| crystal | symmetry | system | method | least direct gap by G0W0 from HSE06 with spin-orbit coupling [eV] | excess of the least direct gap over the band gap by G0W0 from HSE06 with spin-orbit coupling [eV] |
|---|---|---|---|---|---|
| cadmium hafnate (CdHfO<sub>3</sub>) | No. 148 | start: HSE06 | G₀W₀@HSE06 (with r2SCAN's spin-orbit coupling added) | 5.54 | 0.16 |